Calculated properties

CsCl-type RuAl(110) with one surface Ru vacancy per cell, 101 Å² surface cell by r2SCAN + Boltzmann transport (remark: this method missed its lab check on pure metals) => fraction of drift momentum lost in surface scattering, 1 - p (0 if specular) 0.663, resistivity increase due to surface scattering times film thickness, per surface, for thick films, averaged over the direction of current flow 7.23 μΩ cm nm, Δρ·d per surface, thick-film limit, I ∥ [001] 3.27 μΩ cm nm, Δρ·d per surface, thick-film limit, I ∥ [1-10] 11.19 μΩ cm nm, diffuse surface scattering cross section per defect 25.3 Å², rise in ρd above the clean-surface value, normalised to one defect per nm² 2.76 μΩ cm nm
silicon adsorption system on fcc iridium (111) with one adsorbed atom per cell, surface unit cell of area 102 Å² by PBEsol + spin-orbit coupling + Boltzmann transport (remark: the same calculation in r2SCAN missed its lab check) => fraction of drift momentum lost in surface scattering, 1 - p (0 if specular) 0.664, thickness-normalized surface resistivity contribution, Δρ·t per surface, thick film 4.14 μΩ cm nm, diffuse surface scattering cross section per defect 17.4 Å², rise in ρd above the clean-surface value, normalised to one defect per nm² 1.08 μΩ cm nm
δ-Ni2Si(010) with a flat, clean surface, primitive in-plane cell by LAK + Boltzmann transport (remark: the same calculation in r2SCAN missed its lab check on pure metals) => fraction of drift momentum lost in surface scattering, 1 - p (0 if specular) 0.289, resistivity increase due to surface scattering times film thickness, per surface, for thick films, averaged over the direction of current flow 6.03 μΩ cm nm, Δρ·d per surface, thick-film limit, I ∥ [100] 5.69 μΩ cm nm, Δρ·d per surface, thick-film limit, I ∥ [001] 6.39 μΩ cm nm, fraction of drift momentum lost in electron scattering, 1 - p, before relaxation (0 if specular) 0.330, slope of film resistivity versus inverse thickness per surface, thick-film limit, if surface scattering were fully diffuse 20.83 μΩ cm nm
Si-terminated A15 Mo3Si(110) with a flat, clean surface, primitive in-plane cell by PBEsol + Boltzmann transport (remark: the same calculation in r2SCAN missed its lab check on pure metals) => fraction of drift momentum lost in surface scattering, 1 - p (0 if specular) 0.321, resistivity increase due to surface scattering times film thickness, per surface, for thick films, averaged over the direction of current flow 5.56 μΩ cm nm, Δρ·d per surface, thick-film limit, I ∥ [001] 2.65 μΩ cm nm, Δρ·d per surface, thick-film limit, I ∥ [1-10] 8.38 μΩ cm nm, fraction of drift momentum lost in electron scattering, 1 - p, before relaxation (0 if specular) 0.388, slope of film resistivity versus inverse thickness per surface, thick-film limit, if surface scattering were fully diffuse 17.30 μΩ cm nm
pristine, atomically flat bcc Mo(321), primitive in-plane cell by LAK + Boltzmann transport (remark: the same calculation in r2SCAN missed its lab check) => fraction of drift momentum lost in surface scattering, 1 - p (0 if specular) 0.605, resistivity increase due to surface scattering times film thickness, per surface, for thick films, averaged over the direction of current flow 7.06 μΩ cm nm, Δρ·d per surface, thick-film limit, I ∥ [1-1-1] 4.68 μΩ cm nm, Δρ·d per surface, thick-film limit, I ∥ [1-45] 9.43 μΩ cm nm, fraction of drift momentum lost in electron scattering, 1 - p, before relaxation (0 if specular) 0.597, slope of film resistivity versus inverse thickness per surface, thick-film limit, if surface scattering were fully diffuse 11.68 μΩ cm nm
hydrogen adsorption system on fcc rhodium (100) with one adsorbed atom per cell, surface unit cell of area 116 Å² by PBEsol + Boltzmann transport (remark: the same calculation in r2SCAN missed its lab check) => fraction of drift momentum lost in surface scattering, 1 - p (0 if specular) 0.422, thickness-normalized surface resistivity contribution, Δρ·t per surface, thick film 2.83 μΩ cm nm, diffuse surface scattering cross section per defect 4.8 Å², rise in ρd above the clean-surface value, normalised to one defect per nm² 0.32 μΩ cm nm
ruthenium (11-20) surface (hcp) with one fluorine adatom in each surface cell, surface unit cell of area 80 Å² by r2SCAN + Boltzmann transport (remark: this method missed its lab check) => fraction of drift momentum lost in surface scattering, 1 - p (0 if specular) 0.720, resistivity increase due to surface scattering times film thickness, per surface, for thick films, averaged over the direction of current flow 5.54 μΩ cm nm, Δρ·d per surface, thick-film limit, I ∥ [0001] 2.94 μΩ cm nm, Δρ·d per surface, thick-film limit, I ∥ [1-100] 8.14 μΩ cm nm, diffuse surface scattering cross section per defect 7.3 Å², rise in ρd above the clean-surface value, normalised to one defect per nm² 0.56 μΩ cm nm
Al-terminated CsCl-type NiAl(100) with one adsorbed Ta atom per cell, 131 Å² surface cell by LAK + Boltzmann transport (remark: the same calculation in r2SCAN missed its lab check on pure metals) => fraction of drift momentum lost in surface scattering, 1 - p (0 if specular) 0.383, thickness-normalized surface resistivity contribution, Δρ·t per surface, thick film 4.33 μΩ cm nm, diffuse surface scattering cross section per defect 47.5 Å², rise in ρd above the clean-surface value, normalised to one defect per nm² 5.36 μΩ cm nm
Si-terminated CaF2-type NiSi2(111) with randomly deposited, annealed H at a coverage of 8.0 atoms nm⁻², configurational average over 2 samples, terminating layer 0.78 Å above the subsurface (Ni) layer as cut, surface cell of 151 Å² by r2SCAN + Boltzmann transport (remark: this method missed its lab check on pure metals) => fraction of drift momentum lost in surface scattering, 1 - p (0 if specular) 0.613, thickness-normalized surface resistivity contribution, Δρ·t per surface, thick film 18.59 μΩ cm nm
Al-terminated θ-CuAl2(101) with a flat, clean surface, terminated with the top layer 0.34 Å above the next ((Cu)) layer, (1×1) surface cell by PBEsol + Boltzmann transport (remark: the same calculation in r2SCAN missed its lab check on pure metals) => fraction of drift momentum lost in surface scattering, 1 - p (0 if specular) 0.959, resistivity increase due to surface scattering times film thickness, per surface, for thick films, averaged over the direction of current flow 13.93 μΩ cm nm, Δρ·d per surface, thick-film limit, I ∥ [010] 14.37 μΩ cm nm, Δρ·d per surface, thick-film limit, I ∥ [10-1] 13.50 μΩ cm nm, fraction of drift momentum lost in electron scattering, 1 - p, before relaxation (0 if specular) 0.983, slope of film resistivity versus inverse thickness per surface, thick-film limit, if surface scattering were fully diffuse 14.53 μΩ cm nm
Al-terminated L10 TiAl(001) with a flat, clean surface, primitive in-plane cell by r2SCAN + Boltzmann transport (remark: this method missed its lab check on pure metals) => fraction of drift momentum lost in surface scattering, 1 - p (0 if specular) 0.018, thickness-normalized surface resistivity contribution, Δρ·t per surface, thick film 0.22 μΩ cm nm, fraction of drift momentum lost in electron scattering, 1 - p, before relaxation (0 if specular) 0.018, slope of film resistivity versus inverse thickness per surface, thick-film limit, if surface scattering were fully diffuse 12.13 μΩ cm nm
W(100) (bcc) + 16.2 at./nm² O (random deposition + anneal), averaged over 2 configurations, surface cell area 161 Å² by LAK + Boltzmann transport (remark: the same calculation in r2SCAN missed its lab check; the bare face reconstructs in this cell) => fraction of drift momentum lost in surface scattering, 1 - p (0 if specular) 0.745, thickness-normalized surface resistivity contribution, Δρ·t per surface, thick film 17.07 μΩ cm nm
thin melt-quenched Ti cap on face-centered cubic Cu(111), film areal density 26×10¹⁴ cm⁻², averaged over 2 structural models, A = 89 Å² by LAK + Boltzmann transport (remark: the same calculation in r2SCAN missed its lab check; a learned potential made the layer; so thin a layer can crystallize, which makes the result depend on the cell; a lower electronic state was found but not used) => fraction of drift momentum lost in surface scattering, 1 - p (0 if specular) 0.743, thickness-normalized surface resistivity contribution, Δρ·t per surface, thick film 8.72 μΩ cm nm
Si-terminated fluorite CoSi2(111) under a graphene monolayer, termination whose next layer down is (Co) at a depth of 0.77 Å, periodic surface cell of 147 Å² by PBEsol + Boltzmann transport (remark: the same calculation in r2SCAN missed its lab check on pure metals) => fraction of drift momentum lost in surface scattering, 1 - p (0 if specular) 0.336, thickness-normalized surface resistivity contribution, Δρ·t per surface, thick film 6.25 μΩ cm nm
fcc Ir(111) under a thin melt-quenched SiO2 layer, layer of 38 atoms per nm², mean of 2 samples, 102 Å² surface cell by LAK + Boltzmann transport (remark: the same calculation in r2SCAN missed its lab check; a learned potential made the layer) => fraction of drift momentum lost in surface scattering, 1 - p (0 if specular) 0.845, thickness-normalized surface resistivity contribution, Δρ·t per surface, thick film 5.00 μΩ cm nm
P-3m1 Pt2Al3(01-12) with one adsorbed O atom per cell, surface unit cell of area 151 Å² by LAK + Boltzmann transport (remark: the same calculation in r2SCAN missed its lab check on pure metals) => fraction of drift momentum lost in surface scattering, 1 - p (0 if specular) 0.615, resistivity increase due to surface scattering times film thickness, per surface, for thick films, averaged over the direction of current flow 17.92 μΩ cm nm, Δρ·d per surface, thick-film limit, I ∥ [2-1-10] 7.51 μΩ cm nm, Δρ·d per surface, thick-film limit, I ∥ [01-1-1] 28.40 μΩ cm nm, diffuse surface scattering cross section per defect 13.7 Å², rise in ρd above the clean-surface value, normalised to one defect per nm² 4.00 μΩ cm nm